* Li3CaMnP3 (R-3): DFT (r2SCAN) average electron effective mass 1.17 m0
* tetragonal CsKMgTe₂ (P-4m2, No. 115): DFT (LDA) average electron effective mass 0.28 m0
* trigonal CdZnTe₂ (P3m1, No. 156), biaxial ε∥ = +1.6%, (0001) plane: PBE+D3(BJ) average electron effective mass 0.08 m0
* MgSnZn2O4 (P-42m): GLLB-SC average electron effective mass 0.54 m0
* wurtzite magnesia (P6₃mc, No. 186), at the lattice parameters of ZnO: DFT (PBEsol) average electron effective mass 0.34 m0
* tetragonal Pb₂HfSnO₆ (P4/mmm, No. 123), at the lattice parameters of Pb₂TiSnO₆: DFT (PBEsol) (remark: doubtful) average electron effective mass 0.26 m0
* monoclinic Ga₃AlB₂N₆ (Cm, No. 8), at 2.5 GPa: rev-vdW-DF2 average electron effective mass 0.30 m0
* rhombohedral aluminum oxide (Al₂O₃) (R3m, No. 160), biaxial ε∥ = -2%, (0001) plane: DFT (PBE) average electron effective mass 0.37 m0
* trigonal HfZr₂O₆ (P-3m1, No. 164): rSCAN average electron effective mass 0.95 m0
* monoclinic As₄SSe₃I₄ (Pm, No. 6): DFT (LDA) average electron effective mass 0.22 m0
* Al2ScN3 (P3m1), +4.5% uniaxial strain along [1-100]: DFT (r2SCAN) average electron effective mass 0.81 m0
* tetragonal Pb₃SnTi₂O₉ (P4mm, No. 99): DFT (PBE) average electron effective mass 0.53 m0
* Li4TeO5 (P-1), -3% biaxial strain in the (010) plane: PW91 average electron effective mass 0.70 m0
* trigonal Si₆GeC₅ (P31m, No. 157), uniaxial strain ∥ [11-20]: +1.5%: DFT (PBE) average electron effective mass 0.32 m0
* monoclinic BiScAl₂O₆ (P2₁/c, No. 14), at the lattice parameters of LuScAl₂O₆: DFT (PBEsol) average electron effective mass 0.63 m0
* trigonal LaLu₂ScO₆ (P3m1, No. 156): revPBE average electron effective mass 1.38 m0
* cubic rubidium lead tribromide (Pm-3m, No. 221): DFT (PBEsol) average electron effective mass 0.19 m0
* magnesium metagermanate ilmenite, at 2.5 GPa: DFT (r2SCAN) average electron effective mass 0.36 m0
* ScIn2GaN4 (Cm), -0.5% biaxial strain in the (001) plane: DFT (LDA) average electron effective mass 0.15 m0
* trigonal CsTlSnF₆ (P3m1, No. 156): AM05 (remark: doubtful) average electron effective mass 1.92 m0
* orthorhombic CdZnSnO₄ (Pmma, No. 51): DFT (PBEsol) average electron effective mass 0.15 m0
* Mg2Zn2S3Se (Amm2), +2% biaxial strain in the (100) plane: optB88-vdW average electron effective mass 0.18 m0
* gallium(II) telluride (GaTe), two-dimensional structure, +2% in-plane biaxial strain: DFT (PBE) (remark: doubtful) average electron effective mass 0.12 m0
* trigonal ScAlN₂ (P3m1, No. 156), at 10 GPa: DFT (PBEsol) average electron effective mass 0.50 m0
* wurtzite cadmium selenide (P6₃mc, No. 186): DFT (PBEsol) average electron effective mass 0.04 m0 [measured: electron mass 0.13 m_e (wurtzite, 300 K)]
* rhombohedral Sc₂BiAlO₆ (R3, No. 146): DFT (PBE) average electron effective mass 0.90 m0
* tetragonal KBiTi₂O₆ (I-42m, No. 121): DFT (PBEsol) (remark: doubtful) average electron effective mass 1.14 m0
* aluminum monoselenide (AlSe), two-dimensional structure, uniaxial Δa/a0 = +1.5%, with a the shortest lattice vector: DFT (PBEsol) average electron effective mass 0.32 m0
* MgZn2O3 (Imm2): DFT (PBEsol) average electron effective mass 0.22 m0
* rhombohedral In₂TeSe (R3m, No. 160): mBJ average electron effective mass 0.12 m0
* trigonal CaTiO₂Se (P3m1, No. 156): DFT (PBE) (remark: doubtful) average electron effective mass 1.91 m0
* orthorhombic K₂AuAs (Cmcm, No. 63), biaxial ε∥ = -1%, (001) plane: GLLB-SC average electron effective mass 0.38 m0